First-principles data

aqueous cleavage of the Si-O bond of C6H18O3Si3 (SMILES C[Si]1(C)O[Si](C)(C)[O:2][Si:1](C)(C)O1, between its mapped atoms) by water, direct mechanism in pure water, no adduct, 3 extra explicit H2O / ωB97M-V/C-PCM//B3LYP-D4 (remark: this method missed its lab check) / Gibbs energy of the reactant complex relative to the separated reactants (25 °C): 35.4 kJ/mol / Gibbs energy of the transition state relative to the separated reactants (Si-O forms, Si-O breaks and 4 H transfers, 25 °C): 156.0 kJ/mol / Gibbs energy of the product complex relative to the separated reactants (25 °C): 25.5 kJ/mol
gas-phase reaction MoHF3 → MoF2 + HF / CCSD(T)//PBE0-D3(BJ) (remark: not checked against measurements; a large T1 diagnostic; the products need a change of spin) / activation enthalpy at 298 K (one step): 278.5 kJ/mol
amorphous In-Ga-Zn oxide (In:Ga:Zn = 5:1:3), In atom (with a share of the trapped electrons; neighbours O at 2.09, 2.12 and 2.24 Å; nearest metal In at 2.98 Å; 1.62 Å from the defect) at an O vacancy (charge 0; the missing O was bonded to 2 In, 1 Ga and 1 Zn; nearest metals In at 1.6 Å, In at 2.0 Å, Zn at 2.5 Å, Ga at 2.8 Å and Zn at 3.6 Å) / HSE06 ΔSCF on r2SCAN geometries (remark: not checked against measurements; a learned potential made the glass) / core-level In 3d binding-energy shift (relative to its element's mean in the defect-free film): -0.62 eV
vapor-phase B(OH) splitting into one boron atom and OH / B2GP-PLYP-D3(BJ)//ωB97X-D3(BJ) (remark: not checked against measurements) / bond dissociation energy at 0 K: 6.68 eV
amorphous InGaZnO4, O atom (bonded to 2 In and 1 Ga; 3.38 Å from the defect) at an O vacancy (charge 0; the missing O was bonded to 1 In, 1 Ga and 1 Zn; nearest metals In at 1.6 Å, Ga at 1.7 Å, Zn at 2.2 Å, Zn at 3.0 Å and Ga at 3.6 Å) / LAK on r2SCAN geometries (remark: such values missed their lab check; a learned potential made the glass) / quadrupole coupling C_Q of ¹⁷O: 5.52 MHz
a-SiO2 with a surface OH coverage of 4.1 per nm², isopropoxodimethylaluminium adsorbed on a full inhibitor layer of bis(dimethylamino)dimethylsilane (bound by SiMe2(NMe2)2 + H* → SiC4H12N* + C2H7N; 2.1 per nm²), less one molecule per cell,, 1.45 nm² of surface per supercell / transition-state theory on rev-vdW-DF2//r2SCAN+rVV10 (remark: not checked against measurements; one patch of a glass that a learned potential made; the reference layer relaxed to a lower form; the slab has a lower form; with estimated vibrations) / Arrhenius activation energy of molecular desorption (250 °C): 1.35 eV / log10 of the rate constant of molecular desorption in s⁻¹ (150 °C): 3.1 / log10 of the rate constant of molecular desorption in s⁻¹ (250 °C): 6.2 / log10 of the rate constant of molecular desorption in s⁻¹ (350 °C): 8.3
gas-phase dissociation AlCl(NH3)⁻ (in loosely held pieces) → Al(NH3)⁻ (as loosely held pieces) + Cl / ωB97M-V//ωB97X-D3(BJ) (remark: not checked against measurements; the ion is at best metastable; a dipole-bound anion wouldn't show in this basis) / dissociation energy at 0 K: 5.01 eV
SiClOH* on the Si-terminated hexagonal MoSi2(10-11) surface / RPBE//rev-vdW-DF2 (remark: the same calculation in rev-vdW-DF2 missed its lab check) / formation energy (against H2O(g), SiH4(g), HCl(g) and H2(g)): -1.69 eV